First-principles data

r2SCAN+rVV10 gives a film of Mo (110) on Li₃PO₄ (010) an interface spacing of 2.45 Å.
a dielectric-dependent hybrid + SOC gives the β-AlIn₀.₂₅Ga₀.₇₅O₃/β-Al₀.₇₅Ga₁.₂₅O₃ interface on a (2̄01) β-Ga₂O₃ substrate a conduction band offset of β-Al₀.₇₅Ga₁.₂₅O₃ with respect to β-AlIn₀.₂₅Ga₀.₇₅O₃ of -0.074 eV, a computed bandgap of β-AlIn₀.₂₅Ga₀.₇₅O₃ of 5.746 eV and a computed bandgap of β-Al₀.₇₅Ga₁.₂₅O₃ of 5.731 eV.
r2SCAN+rVV10 with HSE06 band edges gives monolayer MoSSe (S side down) on TaC(100) (remark: this method failed a lab check: a barrier's change between two contacts, against spectra) a Schottky barrier height for electrons of 0.17 eV and a Schottky barrier height for holes of 1.777 eV.
r²SCAN gives a crystalline Cr₃Mo gate electrode on a-ZrO₂ (remark: a learned potential made the glass; this method failed its lab check) an effective metal work function of 3.883 eV.
r2SCAN with HSE06's opening predicts that a-SiO₂/largely crystalline HfO₂ with a layer of (Pb,Sm)O_x, Pb:Sm = 75:25 (remark: a learned potential made the glass; 4f levels left out) has a computed E_g(slab) of 4.024 eV.
r2SCAN+rVV10 gives orthorhombic BiCuS₂ (001) on an orthorhombic In₄Se₃ (010) substrate a work of separation per unit area of 0.27 J m⁻², a shortest interfacial contact distance of 2.47 Å and an interface dipole (ID) of 0.43 eV.
r2SCAN+rVV10 gives orthorhombic AuSn₄ (110) on a tetragonal Zr₃GeO₈ (101) substrate (remark: this method failed a lab check: work of separation) a work of separation per unit area of 0.82 J m⁻².
r2SCAN+rVV10 predicts that cubic CdO (100) on a SiO₂ (100) [P4₁2₁2] substrate has a shortest interfacial contact distance of 1.64 Å.
r²SCAN predicts that Al substituting for Si at the Pt₂Si(001)/Si(001) interface (1.69 × 10¹⁴ atoms per square centimeter) (remark: an idealized interface; this method failed its lab check) has an n-type Schottky barrier height of 0.37 eV and a Schottky barrier height for holes of 0.41 eV.
HSE06 + SOC gives GaAs0.75P0.25/GaAs on GaAs(001) a conduction band offset of GaAs with respect to GaAs₀.₇₅P₀.₂₅ of -0.133 eV, a valence band offset of GaAs₀.₇₅P₀.₂₅ with respect to GaAs of -0.069 eV, a computed bandgap of GaAs₀.₇₅P₀.₂₅ of 1.506 eV and a computed bandgap of GaAs of 1.304 eV.
r2SCAN+rVV10 with HSE06 band edges gives rhombohedral MoS₂ (0001) on an orthorhombic CoAsS (120) substrate a valence band offset of MoS₂ with respect to CoAsS of 0.12 eV and a conduction band offset of MoS₂ with respect to CoAsS of -0.25 eV.
r2SCAN+rVV10 with HSE06 band edges predicts that orthorhombic AgCd₂GaS₄ (010) on a hexagonal CdS (101̄0) substrate has a valence band offset of AgCd₂GaS₄ with respect to CdS of 0.27 eV and a conduction band offset of AgCd₂GaS₄ with respect to CdS of 0.30 eV.